At the rVV10 level, C₁₀H₅ClF₂As₂OS in P-1, #2 shows a mean atomic volume of 14 Å³/atom.
At the PET-MAD-S 1.6 (machine-learned potential) level, ordered In₀.₄Ga₀.₆N in R3m, #160 ([11-20] axis strained uniaxially by +1%) shows an E_strain of 0.810 meV atom⁻¹ and a uniaxial normal stress (compression negative) of 2.021 GPa.
At the HSE12 level, Sc₈Si in I4/mmm, #139 (remark: doubtful: it relaxed to a cell whose proportions differ from the given one's by over 8%) shows a calculated band gap of 0.0 eV.
According to rev-vdW-DF2, ZrGeO4 in P4/nbm (+2% biaxial strain in the (001) plane) (remark: doubtful) has a hole effective mass (harmonic mean over directions) of 1.044 m0.
At the DFT (r2SCAN) level, ZrCuPO₅ in C2/c, #15 shows an average Cu-site bond length (3 nearest neighbors) of 2.043 angstrom.
At the MACE-MPA-0 (machine-learned potential) level, In₄Ag₃Ni₅ in P3m1, #156 ([11-20] axis strained uniaxially by +3%) shows a mean atomic volume of 16 Å³/atom.
At the DFT (LDA) level, CuRu₂Co in P4/mmm, #123 (remark: doubtful) shows a total magnetic moment per atom of 0.1 μB per atom.
At the HISS level, Mn3Fe2Ni2 in Imm2 (at 15 GPa) shows a N(E) within ~0.2 eV of E_F of 0.254 states/eV per atom, a spin polarization near the Fermi level of -13.15 % and a largest on-site spin moment of 3.664 μB.
According to DFT (LDA), Bi₂Ba₂O₅ in Ima2, #46 (-3% (001) biaxial strain) has a calculated band gap of 1.6 eV.
At the optPBE-vdW level, SnZrTe₄ in Imm2, #44 shows a calculated band gap of 0.0 eV.
At the MN12-SX level, ReMoNb₂Se₈ in P3m1, #156 (-3% (0001) biaxial strain) shows a calculated band gap of 0.0 eV.
At the DFT (r2SCAN) level, Al₅IrCo₄ in P4/mmm, #123 (remark: doubtful) shows a total magnetic moment per atom of 0.0 μB per atom.